DFT results

1. orthorhombic YMg₂Ni (Cmcm): r²SCAN volumetric mass density 3.76 g/cc, decomposition energy (negative if stable) -3 meV atom⁻¹, cohesive energy 3.27 eV per atom, DOS at the Fermi level 0.50 per eV per atom
2. orthorhombic ordered In₀.₅Ga₀.₅Br (Pmma): optB86b-vdW volumetric mass density 4.84 g/cc, decomposition energy (negative if stable) 4 meV atom⁻¹